Cs2CuH3 (cesium copper hydride) (space group P63/mmc, no. 194) | r2SCAN+rVV10 | energy separation between the two highest valence bands 0.18 eV
RbCuWS4 (space group P21/m) | r2SCAN+rVV10 | energy separation between the two highest valence bands 0.06 eV